First-principles data

[DFT (PBE)] YIn2N3 [P-3m1, No. 164]: computed lowest direct bandgap = 1.023 eV
[GW (G₀W₀@PBE)] hafnium zirconate (HfZrO4) [P-4m2, No. 115], biaxially strained by +1% in the (110) plane: computed VBM–CBM gap = 5.80 eV
[r2SCAN meta-GGA] Co3NiSi8 [C2/m], -1.5% biaxial strain in the (100) plane: mean atomic volume = 12.3 Å3/atom
[DFT (PBE)] WMo3Se8 [P-6m2], +1% uniaxial strain along [1-100]: computed VBM–CBM gap = 0.73 eV
[PET-OMat-S (machine-learned potential)] CaPCl [I4mm, No. 107] (remark: without LO-TO splitting): highest phonon wavenumber at q = 0 (without LO–TO splitting) = 365 1/cm
[DFT (PBE)] cadmium(II) sulfide (CdS) [P63mc, No. 186], at p = 3 GPa: computed VBM–CBM gap = 1.16 eV; vs experiment: CdS (hexagonal (greenockite)) at ambient pressure: band gap 2.42 eV (direct)
[rVV10] Cd2TeSe [P4mm, No. 99]: mean atomic volume = 28.4 Å3/atom
[DFT (PBEsol)] Mg3CdZn2O6 [Cm, No. 8], biaxially strained by +2.4% in the (001) plane: energy difference ΔE with respect to the unstrained lattice = 6.535 meV per atom, average in-plane normal stress (+ tensile, − compressive) = 3.445 GPa
[non-SCC DFTB (tight binding)] SiO2 [I41/amd]: energy difference ΔE with respect to the I4/mmm phase = 292.6 meV per atom
[DFT (PBE)] Ga5AlAs6 [C222, No. 21], +2% biaxial strain in (001), no Poisson relaxation: energy difference ΔE with respect to the unstrained lattice = 8.161 meV per atom, average in-plane normal stress (+ tensile, − compressive) = 2.642 GPa
[DFT (PBE)] Zn5SSe3Te [Imm2], +1.6% biaxial strain in the (001) plane, other dimensions held (remark: without LO-TO splitting): highest phonon wavenumber at q = 0 (without LO–TO splitting) = 265 1/cm
[DFT-LDA] MnCo7 [P4/mmm, No. 123]: magnetic moment = 1.86 Bohr magnetons per atom